Computed values

Task: estimate the TASK result for an O vacancy near the interface of amorphous HfO2 on monolayer WS2 (1.1 Å into the amorphous HfO2 from interface 1) (remark: one site in one model; shallow levels aren't counted; the defect moves or rebonds away from this site; a lower structure may be missing).
Answer: q (stable for all EF in the 1L-WS2 gap) 2 e